[r2SCAN] C impurity at the Σ7 (21-30)[0001] symmetric tilt grain boundary in hexagonal close-packed Ru, most stable site, one solute atom per 0.61 nm²: closest C-Ru separation at the solute atom = 1.98 angstrom, Bader charge of the C solute = -0.79 e, C solute Voronoi volume = 10.0 Å3